{"compound": "monoclinic SrN", "space_group": "#12", "method": "r2SCAN+rVV10", "atomic volume [Å³/atom]": 21.1}
{"compound": "trigonal Au2ZnGa2", "space_group": "#164", "method": "PET-OMat-S (machine-learned potential)", "atomic volume [Å³/atom]": 18.7}
{"compound": "orthorhombic Sr2Ga3", "space_group": "#63", "method": "r2SCAN+SOC", "atomic volume [Å³/atom]": 27.9}
{"compound": "BaPb2", "space_group": "Pnma", "method": "r²SCAN", "atomic volume [Å³/atom]": 38.7}
{"compound": "orthorhombic Ag3Cu2Pt2", "space_group": "#69", "method": "MACE-MPA-0 (machine-learned potential)", "atomic volume [Å³/atom]": 15.5}
{"compound": "tetragonal ZrTi4Fe5", "space_group": "#123", "method": "MACE-MPA-0 (machine-learned potential)", "atomic volume [Å³/atom]": 13.5}
{"compound": "orthorhombic CdMgZnO3", "space_group": "#36", "method": "GGA-PBEsol", "atomic volume [Å³/atom]": 13.1}
{"compound": "orthorhombic Pd5Au3", "space_group": "#65", "method": "EAM (force field)", "atomic volume [Å³/atom]": 15.6}
{"compound": "triclinic Cu2HPS4", "space_group": "#1", "method": "r²SCAN", "atomic volume [Å³/atom]": 16.8}
{"compound": "rhombohedral CsRb2Ag3AsP", "space_group": "#160", "method": "r²SCAN", "atomic volume [Å³/atom]": 30.2}
{"compound": "monoclinic Fe13Si2", "space_group": "#12", "method": "GGA-PBEsol", "atomic volume [Å³/atom]": 10.7}
{"compound": "monoclinic Ba2CaMgCd2P2As2", "space_group": "#8", "method": "r²SCAN", "atomic volume [Å³/atom]": 26.4}